Computed values

Crystal; Symmetry; Theory; Remark; Lowest Γ-point phonon frequency excluding acoustic modes (imaginary reported as negative) [cm⁻¹]
Mn2Fe3Rh2Ni3; P4/mmm, #123; GGA-PBEsol; -; 65.64
Ag2NiPbO4; P2/m, #10; CHGNet 0.3.0 (machine-learned potential); not the ground state; 59.46
Ba4NiNbO8; Cmmm; SevenNet-0 (machine-learned potential); -; 75.24
Pd2AuSn; P4/mmm, #123; r²SCAN; -; 81.28
BeMg3S4; P-43m, #215; PET-MAD-S 1.6 (machine-learned potential); -; 132.8
Ag5FBr4; I4/mmm; WC; -; -32.00
tin carbide (SnC); P3m1, #156; GGA-PBEsol; -; 65.09
Zr4NbC5; I4/m; SevenNet-l3i5 (machine-learned potential); -; 123.6